Within r2SCAN+rVV10//rev-vdW-DF2, the bond-breaking step HCOOH* → COOH* + hydrogen adatom on rhodium (111) with a preadsorbed CH2CHCH2 density of 3.0 nm⁻² (slab area 1.01 × 10⁻¹⁴ cm² per cell) (remark: the same calculation in rev-vdW-DF2 missed its lab check on clean surfaces' barriers; the slab's lower magnetic state isn't used; the clean surface's value is doubtful) is found to have an energy of the transition state less that on the clean surface, both relative to the gas of -0.03 eV.
the reaction MoH2Cp2* → MoHCp2* + H* on Mo(110) precovered with 11.4 O per nm² (1.75 nm² cell) was studied in rev-vdW-DF2 (remark: this method missed its lab check on clean surfaces' barriers; the layer has a lower arrangement that the search missed; the barrier may be far too high, as the path may not begin at the reactant's lowest pose; the layer rearranges into a higher form than its reference, and a lower one may exist; a lower path, on which other bonds change too, may exist; it binds differently on the clean surface), where its energy of the transition state less that on the clean surface, both relative to the gas equals 4.00 eV.
the reaction Ni(CO)4* → Ni(CO)3* + CO* on Al/Ni-terminated NiAl(110) precovered with 5.3 CH3 per nm² (slab area 0.94 × 10⁻¹⁴ cm² per cell) was studied in rev-vdW-DF2 (remark: this method missed its lab check on clean surfaces' barriers; counts from the reactant's rearranged layer; the top may be too high, as its layer is in a higher form than the reactant's; it binds differently on the clean surface), where its energy of the transition state less that on the clean surface, both relative to the gas equals 0.06 eV.
Within rev-vdW-DF2, the reaction N2H4* → NH2NH* + H* on Ir(111) precovered with 1.2 (MeCp) per nm² (1.61 nm² cell) (remark: this method missed its lab check on clean surfaces' barriers; the clean surface's cell may differ in width) is found to have an energy of the transition state less that on the clean surface, both relative to the gas of 0.31 eV.
Within r2SCAN+rVV10//rev-vdW-DF2, the reaction HI* → H* + I* on Al-terminated θ-CuAl2(001) precovered with 10.9 F per nm² (slab area 1.46 × 10⁻¹⁴ cm² per cell) (remark: the same calculation in rev-vdW-DF2 missed its lab check on clean surfaces' barriers; the layer has a lower arrangement that the search missed; the surface itself rearranges; counts from the reactant's rearranged layer; the top may be too high, as its layer is in a higher form than the reactant's; the search may have missed a lower arrangement of the layer; may include a further rebuilding of the surface; only an estimate, as no saddle converged; the top lies below the separated reactants or products) is found to have an energy of the transition state less that on the clean surface, both relative to the gas of -0.03 eV.
the reaction Ru(dmbd)(CO)3* + O* → Ru(CO)3* + CH3C(CH2)C(CH2)(CH3)O* on Ru(0001) precovered with 7.5 O per nm² (1.59 nm² cell, dmbd: 2,3-dimethylbutadiene) was studied in RPBE//rev-vdW-DF2 (remark: the barrier may be too high, as the path starts above the reactants' lowest state; only an estimate, as no saddle converged; the clean surface's cell may differ in width; the clean surface's value is doubtful), where its energy of the transition state less that on the clean surface, both relative to the gas equals 2.30 eV.
Within r2SCAN+rVV10//rev-vdW-DF2, the reaction Al(CH3)3* → Al(CH3)2* + CH3* on Al-terminated RuAl(100) precovered with 2.5 acac per nm² (1.61 nm² cell, acac: acetylacetonate) (remark: the same calculation in rev-vdW-DF2 missed its lab check on clean surfaces' barriers; it binds differently on the clean surface; the clean surface's cell may differ in width) is found to have an energy of the transition state less that on the clean surface, both relative to the gas of 0.43 eV.
the reaction SiH3N(CH3)2* → SiH2N(CH3)2* + H* on Si-terminated CoSi2(111) precovered with 16.1 Si per nm² (1.12 nm² cell) was studied in rev-vdW-DF2 (remark: this method missed its lab check on clean surfaces' barriers; the clean surface was searched harder than the layer; the clean surface's value is doubtful; it binds differently on the clean surface), where its energy of the transition state less that on the clean surface, both relative to the gas equals 0.26 eV.
Within r2SCAN+rVV10//rev-vdW-DF2, SiH2Cl2* → SiH2Cl* + Cl* on Si-terminated C54-TiSi2(111) (8.8 preadsorbed Si/nm²) (slab area 1.36 × 10⁻¹⁴ cm² per cell) (remark: the same calculation in rev-vdW-DF2 missed its lab check on clean surfaces' barriers; it binds differently on the clean surface; the clean surface's value is doubtful) is found to have an energy of the transition state less that on the clean surface, both relative to the gas of 0.79 eV.
the reaction Si2H6* → 2 SiH3* on Ni/Si-terminated NiSi(111) precovered with 2.6 Si per nm² (slab area 1.16 × 10⁻¹⁴ cm² per cell) was studied in r2SCAN+rVV10//rev-vdW-DF2 (remark: the same calculation in rev-vdW-DF2 missed its lab check on clean surfaces' barriers; it binds differently on the clean surface), where its energy of the transition state less that on the clean surface, both relative to the gas equals 0.32 eV.
Within rev-vdW-DF2, the splitting of surface-bound (CH3)3CN into adsorbed CH3C(CH2)(CH3)N and one hydrogen adatom on the silicon-terminated (112) face of tetragonal MoSi2 precovered with 7.3 nitrogen atoms per square nanometer (slab area 1.24 × 10⁻¹⁴ cm² per cell) (remark: this method missed its lab check on clean surfaces' barriers; the layer has a lower arrangement that the search missed; the surface itself rearranges; may include a further rebuilding of the surface) is found to have an energy of the transition state less that on the clean surface, both relative to the gas of 0.13 eV.